Computed values

- tetragonal ordered AlAs0.25Sb0.75 (I-42m, #121), Sn_Al defect (site 1 of 2), 1 in 16: hybrid DFT (HSE06) substitution energy 1.51 eV
- tetragonal LaFeCoB2 (I-4m2, #119): hybrid DFT (HSE06) (remark: doubtful: the average over energy may be far from the value at the Fermi level itself, and can even change the other way) density of states within about 0.4 eV of the Fermi level 0.221 states/eV per atom
- orthorhombic BiAsSe (Pnma, #62), Te_As defect, 1 in 8: hybrid DFT (HSE06) density of states within about 0.4 eV of the Fermi level 0.165 states/eV per atom
- monoclinic Ba2Ir2BGe2 (C2/m, #12), (010) surface plane, 10.7 Å film: HSE12s (remark: doubtful: it includes the strain energy of another functional's geometry) surface energy 1.13 J/m²
- rhombohedral Ca3Gd4O9 (R3, #146): DFT (r2SCAN) computed widest gap near the Fermi level 3.577 eV, computed gap between filled and empty levels 3.577 eV
- tetragonal W2Mo5 (I4/mmm, #139), neutral W_Mo defect (next to 8 W), 35-atom cell, W-rich: DFT-PBEsol formation energy 0.02 eV
- A15 Mo3Al (Pm-3n, #223): MS0 density of states within about 0.4 eV of the Fermi level 0.434 states/eV per atom
- monoclinic Ca2ZrSnP2N2 (P2/m, #10): hybrid DFT (HSE06) density of states within about 0.4 eV of the Fermi level 0.062 states/eV per atom